DFT results

1. hydrolysis of the Sc–O bond in the Sc2O3 cluster model ScCl2(H2O)-OSc(OH)2(H2O) by H2O in aqueous solution, 3 further explicit waters, in pure water, hydrolysis: ωB97M-V/SMD//B3LYP-D4 (remark: this method missed its lab check; the metal has fewer neighbors than in many solids, so may react far more easily than its film; the metal may hold too few waters; ωB97M-V's barriers on metals are below measured ones; forms with a further bridge, which can be much lower, were left out) Δ‡G at 25 °C (greatest increase from the reactants or any preceding local minimum) 60.4 kJ mol⁻¹, log10 of the Eyring rate constant per bond (s⁻¹) in pure water at 25 °C 2.2
2. HCl attack on Ge(OH)3-Cl with Ge–Cl cleavage in water, 3 further explicit waters, etchant at 1 mol/L, its parts already together, associative path: PBE0-D3(BJ)/SMD//B3LYP-D4 (remark: this method missed its lab check) Δ‡G at 25 °C (greatest increase from the reactants or any preceding local minimum) 23.7 kJ mol⁻¹, common logarithm of the transition-state theory (TST) rate per bond per second with 1 molar pre-associated etchant at 25 °C 8.6